Calculated properties

Rh<sub>2</sub>CuGe (Fm-3m) | WC | density of states within about 0.2 eV of the Fermi level: 0.395 states/eV per atom | mean Fermi velocity: 5.143 10⁵ m/s
Y<sub>2</sub>TiRh<sub>3</sub> (P4/mmm) | SCAN+rVV10 | density of states within about 0.2 eV of the Fermi level: 0.575 states/eV per atom
SnReS<sub>3</sub>Se (P3m1) | r²SCAN+D3(BJ) | density of states within about 0.2 eV of the Fermi level: 0.370 states/eV per atom
PtB2 (Pmmn) | LDA | density of states within about 0.2 eV of the Fermi level: 0.305 states/eV per atom